First-principles data

## L11 NiCu(101̄0) (R3̄m, no. 166), film 5.8 angstroms in thickness
DFT (PBE) results
γ_surf: 1.90 J m⁻²

## MoP (P-6m2), (11-20) surface, 9.6 Å film
DFT (PBEsol) results
γ_surf: 2.73 J m⁻²

## ZnSnAsSb (R3m), (11-20) surface, 6.4 Å film
DFT (PBEsol) results
γ_surf: 0.56 J m⁻²

## magnesium tin nitride(112̄0) (R3m, no. 160), film 3.4 angstroms in thickness
PET-OMAD-S (machine-learned potential) results
γ_surf: 1.26 J m⁻²

## Cs₂PtC₂(112̄0) (P3̄m1, no. 164), film 8.6 angstroms in thickness
MACE-MPA-0 (machine-learned potential) results
γ_surf: 0.30 J m⁻²

## PtPdGe₂(100) (Pmn2₁, no. 31), film 3.7 angstroms in thickness
DFT (PBEsol) results
γ_surf: 1.03 J m⁻²

## Th2S3-type titanium(III) oxide(001), film 16.4 angstroms in thickness
DFT (PBE) results
γ_surf: 1.77 J m⁻²

## Cs2AgCuO2 (C2/m), (010) surface, 8.9 Å film
revPBE results
remark: doubtful: it includes the strain energy of another functional's geometry
γ_surf: 0.23 J m⁻²

## zincblende indium antimonide(110) (F4̄3m, no. 216), film 9.1 angstroms in thickness
DFT (PBE) results
remark: doubtful: it includes the strain energy of another functional's geometry
γ_surf: 0.33 J m⁻²

## Al₂Cu(101̄0) (P3̄m1, no. 164), film 10.0 angstroms in thickness
DFT (PBEsol) results
remark: doubtful: it includes the strain energy of another functional's geometry
γ_surf: 1.35 J m⁻²

## cubic SrF2 (Fm-3m), (111) surface, 10.0 Å film
PBEsol+D3(BJ) results
γ_surf: 0.70 J m⁻²
expt.: surface energy = 0.356 J/m² (single crystal, (111) face, cleavage)

## iron selenide(101̄0) (P6₃/mmc, no. 194), film 6.4 angstroms in thickness
MACE-MPA-0 (machine-learned potential) results
γ_surf: 0.43 J m⁻²

## aluminum monoxycarbide(112̄0) (P6̄m2, no. 187), film 8.6 angstroms in thickness
MACE-MPA-0+D3(BJ) (machine-learned potential) results
γ_surf: 1.63 J m⁻²

## MgPtO₂(112̄0) (R3̄m, no. 166), film 4.5 angstroms in thickness
MACE-MPA-0 (machine-learned potential) results
γ_surf: 0.96 J m⁻²

## ScNbSi₂(010) (Pmc2₁, no. 26), film 10.4 angstroms in thickness
r2SCAN meta-GGA results
γ_surf: 2.03 J m⁻²

## PbFCl-type BaFCl(100), film 11.1 angstroms in thickness
PET-MAD-S 1.6 (machine-learned potential) results
γ_surf: 0.52 J m⁻²

## baddeleyite-type NbNO (P21/c), (001) surface, 10.2 Å film
DFT (PBEsol) results
γ_surf: 1.63 J m⁻²

## AlBNP(112̄0) (P3m1, no. 156), film 9.5 angstroms in thickness
DFT (PBEsol) results
remark: doubtful: it includes the strain energy of another functional's geometry
γ_surf: 1.41 J m⁻²

## oP10-iron tetraboride(010), film 7.9 angstroms in thickness
PET-OMat-S (machine-learned potential) results
γ_surf: 3.81 J m⁻²

## TiCoSi (Pnma), (010) surface, 7.3 Å film
MACE-MPA-0 (machine-learned potential) results
γ_surf: 2.65 J m⁻²

## WMo (Imma), (001) surface, 4.4 Å film
PET-OMat-S (machine-learned potential) results
γ_surf: 2.84 J m⁻²

## α-quartz germanium dioxide(0001) (P3₂21, no. 154), film 7.6 angstroms in thickness
DFT (PBE) results
γ_surf: 0.85 J m⁻²

## NiCuAl(100) (I4mm, no. 107), film 4.4 angstroms in thickness
PET-OMat-S (machine-learned potential) results
γ_surf: 1.96 J m⁻²

## Pt₂GeSi(100) (Pmn2₁, no. 31), film 7.3 angstroms in thickness
DFT (PBE) results
γ_surf: 1.24 J m⁻²